First-principles data

[DFT-PBEsol] YNbO4 [P2/c], (010)-plane biaxial strain: +2%, cell clamped out of plane: average nearest-neighbor distance = 1.984 angstrom, minimum first-shell distance around Y = 2.345 angstrom, distance from yttrium to the furthest atom in its first coordination sphere = 2.455 angstrom
[RPBE] Al4PAs3 [Pmm2], +2.25% equibiaxial strain in (001): effective mass of electrons = 0.34 m_0
[DFT-PBE] BiVTe3, 2D slab: average nearest-neighbor distance = 2.887 angstrom, out-of-plane distance between the outermost atoms = 6.857 angstrom, lattice parameter a = 4.224 angstrom, V-site bond length averaged over the 6 nearest neighbours = 2.827 angstrom
[DFT-PBE] alpha-FeSO4, uniaxially strained by -1.2% along [100]: distance from oxygen to the furthest atom in its first coordination sphere = 1.512 angstrom, average Poisson strain = 0.501 %